Formula & Space group & System & Method & Result \\
\hline
Ca2In2S5 & P-3m1 & - & r2SCAN+rVV10 & average on-site harmonic force constant for calcium 101 N/m; average on-site harmonic force constant for indium 156 N/m; average on-site harmonic force constant for sulfur 114 N/m \\
yttrium chloride & C2/m & holes & r2SCAN + spin-orbit coupling & Seebeck coefficient (1e+18 cm⁻³ doping, 300 K) 618 μV/K; Seebeck coefficient (1e+19 cm⁻³ doping, 300 K) 421 μV/K; Seebeck coefficient (1e+20 cm⁻³ doping, 300 K) 230 μV/K; Seebeck coefficient (1e+21 cm⁻³ doping, 300 K) 84 μV/K \\